{"formula": "Pb3As2O8", "sg": "R-3m", "xc": "r2SCAN shifted to the HSE06 gap with spin–orbit coupling", "n⊥c (λ = 589 nm)": 2.24, "RI at 589 nm (along c)": 2.29, "measured": "Pb3As2O8 (P21/c): refractive index 2.14 (at 589 nm)"}
{"formula": "IrAsSe", "sg": "Pca2_1", "xc": "r2SCAN shifted to the HSE06 gap", "RI at 589 nm (along a)": 4.15, "RI at 589 nm (along b)": 4.18, "RI at 589 nm (along c)": 4.16}
{"formula": "Tl2TbYS4", "sg": "P2/m", "xc": "r2SCAN+rVV10 shifted to the HSE06 gap", "RI at 589 nm (along a)": 2.71, "RI at 589 nm (along b)": 2.71, "index of refraction at 589 nm for light polarized perpendicular to the ab-plane": 2.81}
{"formula": "MoPbCl6", "sg": "C2/c", "xc": "r2SCAN+U+rVV10 shifted to the HSE06 gap", "RI at 589 nm (along b)": 2.17, "refractive index n at 33° from [100] (λ = 589 nm)": 2.41, "principal refractive index at 589 nm (axis inclined 35° to c)": 2.60}
{"formula": "Tl5Se2Br", "sg": "I4/mcm", "xc": "r2SCAN shifted to the HSE06 gap with spin–orbit coupling", "n⊥c (λ = 589 nm)": 4.44, "RI at 589 nm (along c)": 4.19}
{"formula": "ErSF", "sg": "P4/nmm", "xc": "r2SCAN shifted to the HSE06 gap", "n⊥c (λ = 589 nm)": 2.49, "RI at 589 nm (along c)": 2.25}
{"formula": "NbK3Te2S2", "sg": "Fmm2", "xc": "r2SCAN+rVV10 shifted to the HSE06 gap", "RI at 589 nm (along a)": 2.40, "RI at 589 nm (along b)": 3.05, "RI at 589 nm (along c)": 2.53}
{"formula": "MnNi2Na2O6", "sg": "C2/m", "xc": "r2SCAN+U shifted to the HSE06 gap", "RI at 589 nm (along c)": 2.01, "refractive index n at 589 nm for polarisation normal to (100)": 2.42, "RI at 589 nm (along b)": 2.62}
{"formula": "SnF3", "sg": "P42/mcm", "xc": "r2SCAN shifted to the HSE06 gap", "n⊥c (λ = 589 nm)": 1.73, "RI at 589 nm (along c)": 1.72}
{"formula": "LiNaRbP", "sg": "R3m", "xc": "r2SCAN+rVV10 shifted to the HSE06 gap", "n⊥c (λ = 589 nm)": 2.57, "RI at 589 nm (along c)": 3.22}
{"formula": "K4Na2FeH3F12", "sg": "P2", "xc": "r2SCAN+U shifted to the HSE06 gap", "principal refractive index at 589 nm (axis inclined 35° to c)": 1.40, "RI at 589 nm (along b)": 1.40, "refractive index n at 39° from [100] (λ = 589 nm)": 1.42}
{"formula": "SrN2H6Br2", "sg": "C2/m", "xc": "r2SCAN+rVV10 shifted to the HSE06 gap", "refractive index n at 48° from [100] (λ = 589 nm)": 1.57, "RI at 589 nm (along b)": 1.62, "principal refractive index at 589 nm (axis inclined 41° to c)": 1.64}
{"formula": "Mg2FeO2(BO3)", "sg": "Pbam", "xc": "r2SCAN+U shifted to the HSE06 gap", "RI at 589 nm (along a)": 1.87, "RI at 589 nm (along b)": 1.85, "RI at 589 nm (along c)": 1.92, "measured": "refractive index 1.985 (ludwigite, at 589 nm, greatest principal value)"}
{"formula": "Re2AgTlO8", "sg": "C2/m", "xc": "r2SCAN+rVV10 shifted to the HSE06 gap", "refractive index (589 nm, nearly ⊥ ab plane)": 2.08, "RI at 589 nm (along b)": 2.12, "refractive index n at 9° from [100] (λ = 589 nm)": 2.15}
{"formula": "SnYRbCl6", "sg": "P312", "xc": "r2SCAN+rVV10 shifted to the HSE06 gap", "n⊥c (λ = 589 nm)": 1.85, "RI at 589 nm (along c)": 1.78}
{"formula": "SnLi2S3", "sg": "C2/c", "xc": "r2SCAN shifted to the HSE06 gap", "index of refraction at 589 nm for light polarized perpendicular to the ab-plane": 2.60, "RI at 589 nm (along b)": 2.66, "RI at 589 nm (along a)": 2.66}